Crystal  Space group  Case  Theory  Remark  Calculated energy band gap [eV]
ordered InTe0.125S0.375Se0.5  P3m1  -2% [1-100] uniaxial strain  PBE+D3(BJ)  doubtful: the gap is so narrow that the bands may be crossed or inverted  0.03